Ni2Ge (space group P63/mmc), (10-10) surface, 3.4 Å film
functional: DFT-LDA
remark: doubtful
electronic DOS in a window of about ±0.2 eV centered on the Fermi energy: 0.602 states/eV per atom

fcc Ru(111), film thickness 10.9 Å
functional: GGA-PBEsol
electronic DOS in a window of about ±0.2 eV centered on the Fermi energy: 1.232 states/eV per atom

orthorhombic NiSi(001) (space group Pnma, no. 62), film thickness 5.6 Å
functional: GGA-PBE
electronic DOS in a window of about ±0.2 eV centered on the Fermi energy: 0.657 states/eV per atom

RhLaGe3 (space group I4mm, no. 107)
functional: vdW-DF-C09
electronic DOS in a window of about ±0.2 eV centered on the Fermi energy: 0.314 states/eV per atom

TaTiC2 (space group R-3m, no. 166)
functional: GGA-PBE
electronic DOS in a window of about ±0.2 eV centered on the Fermi energy: 0.304 states/eV per atom
mean Fermi velocity ⟨vF⟩: 6.633 10⁵ m/s

WMoSi4 (space group C2/m), (100) surface, 11.7 Å film
functional: GGA-PBE
electronic DOS in a window of about ±0.2 eV centered on the Fermi energy: 0.368 states/eV per atom

In2Ni3Sb2(001) (space group C2/m, no. 12), film thickness 5.1 Å
functional: GGA-PBE
electronic DOS in a window of about ±0.2 eV centered on the Fermi energy: 0.614 states/eV per atom

hcp Hf (space group P63/mmc), (10-10) surface, 13.9 Å film
functional: r²SCAN
electronic DOS in a window of about ±0.2 eV centered on the Fermi energy: 1.137 states/eV per atom

Al2InMgSi2(100) (space group Pmn21, no. 31), film thickness 6.0 Å
functional: DFT-LDA
electronic DOS in a window of about ±0.2 eV centered on the Fermi energy: 0.253 states/eV per atom

MoSnS4 (space group Cm, no. 8), two-dimensional (2D) nanosheet, 2-layer-thick film
functional: DFT-LDA
electronic DOS in a window of about ±0.2 eV centered on the Fermi energy: 0.325 states/eV per atom

SnAl3(100) (space group I4/mmm, no. 139), film thickness 6.4 Å
functional: GGA-PBE
electronic DOS in a window of about ±0.2 eV centered on the Fermi energy: 0.440 states/eV per atom

SnCuO2 (space group P4mm, no. 99), two-dimensional (2D) nanosheet, 3-layer-thick film
functional: PBE+D3(BJ)
remark: doubtful
electronic DOS in a window of about ±0.2 eV centered on the Fermi energy: 0.321 states/eV per atom

AlCo(11-20) (space group P-6m2, no. 187), film thickness 6.8 Å
functional: GGA-PBEsol
electronic DOS in a window of about ±0.2 eV centered on the Fermi energy: 0.949 states/eV per atom
maximum local spin moment: 1.013 μ_B

Ir3Hf, slab cut parallel to the (111) plane, roughly 9 Å in thickness, outermost Hf sites occupied by Ta
functional: revPBE
electronic DOS in a window of about ±0.2 eV centered on the Fermi energy: 1.019 states/eV per atom

Tl3Th (space group Pm-3m, no. 221)
functional: r²SCAN
remark: doubtful
electronic DOS in a window of about ±0.2 eV centered on the Fermi energy: 0.683 states/eV per atom
mean Fermi velocity ⟨vF⟩: 5.650 10⁵ m/s

marcasite FeTe2(110), film thickness 11.9 Å
functional: GGA-PBEsol
remark: doubtful
electronic DOS in a window of about ±0.2 eV centered on the Fermi energy: 0.852 states/eV per atom

YB6(111) (space group Pm-3m, no. 221), film thickness 7.0 Å
functional: DFT-LDA
remark: doubtful
electronic DOS in a window of about ±0.2 eV centered on the Fermi energy: 0.098 states/eV per atom

Cu5W(10-10) (space group P6322, no. 182), film thickness 11.7 Å
functional: r²SCAN
electronic DOS in a window of about ±0.2 eV centered on the Fermi energy: 0.770 states/eV per atom

Al5Cu2Ni3 (space group P4/mmm, no. 123)
functional: GGA-PBE
electronic DOS in a window of about ±0.2 eV centered on the Fermi energy: 0.276 states/eV per atom
VRH shear modulus G: 67.18 GPa
Hill Young's modulus EH: 174.3 GPa
stiffness matrix element C11: 201.8 GPa
stiffness matrix element C12: 112.1 GPa
stiffness matrix element C13: 125.7 GPa

AlBeB, slab cut parallel to the (110) plane, roughly 9 Å in thickness, outermost Al sites occupied by Tl
functional: PBEsol+D3
remark: doubtful
electronic DOS in a window of about ±0.2 eV centered on the Fermi energy: 0.332 states/eV per atom

GeSi4C (space group Imm2)
functional: GGA-PBEsol
electronic DOS in a window of about ±0.2 eV centered on the Fermi energy: 0.053 states/eV per atom

RhGe, (100) film, about 9 Å thick, with Si for the outermost Ge
functional: GGA-PBE
electronic DOS in a window of about ±0.2 eV centered on the Fermi energy: 0.603 states/eV per atom

PtW(110) (space group P4/mmm, no. 123), film thickness 11.6 Å
functional: optB88-vdW
electronic DOS in a window of about ±0.2 eV centered on the Fermi energy: 0.884 states/eV per atom

ZnZr2, slab cut parallel to the (100) plane, roughly 8 Å in thickness, outermost Zn sites occupied by Au
functional: r²SCAN
electronic DOS in a window of about ±0.2 eV centered on the Fermi energy: 1.071 states/eV per atom

Ni4MoV (space group C2/m, no. 12)
functional: GGA-PBE
electronic DOS in a window of about ±0.2 eV centered on the Fermi energy: 0.796 states/eV per atom

TiSeTe (space group P3m1, no. 156), two-dimensional (2D) nanosheet, 3-layer-thick film
functional: rev-vdW-DF2
electronic DOS in a window of about ±0.2 eV centered on the Fermi energy: 0.385 states/eV per atom

Al4ZnNi(100) (space group I422, no. 97), film thickness 6.0 Å
functional: DFT-LDA
electronic DOS in a window of about ±0.2 eV centered on the Fermi energy: 0.418 states/eV per atom

hexagonal WC(11-20), film thickness 8.8 Å
functional: PW91
electronic DOS in a window of about ±0.2 eV centered on the Fermi energy: 0.397 states/eV per atom

tetragonal FeTe (space group P4/nmm, no. 129)
functional: r2SCAN+rVV10
electronic DOS in a window of about ±0.2 eV centered on the Fermi energy: 0.572 states/eV per atom
mean Fermi velocity ⟨vF⟩: 3.995 10⁵ m/s
near-EF spin polarization: 25.21 %
maximum local spin moment: 2.585 μ_B
experimental value: ordered moment 2 μB (for Fe, approximate, slightly off-stoichiometric)

MoTiC2 (space group P-6m2), (11-20) surface, 3.6 Å film
functional: r²SCAN
electronic DOS in a window of about ±0.2 eV centered on the Fermi energy: 0.615 states/eV per atom

Ni2Pt, slab cut parallel to the (001) plane, slab thickness ca. 12 Å, Miller indices {110} in the underlying cubic lattice, Pd substitution at the outermost Ni positions
functional: GGA-PBE
electronic DOS in a window of about ±0.2 eV centered on the Fermi energy: 1.528 states/eV per atom
near-EF spin polarization: -46.97 %
maximum local spin moment: 0.736 μ_B

1T-CrTe2 (space group P-3m1, no. 164)
functional: GGA-PBE
electronic DOS in a window of about ±0.2 eV centered on the Fermi energy: 0.525 states/eV per atom
mean Fermi velocity ⟨vF⟩: 5.074 10⁵ m/s
near-EF spin polarization: 43.82 %
maximum local spin moment: 2.784 μ_B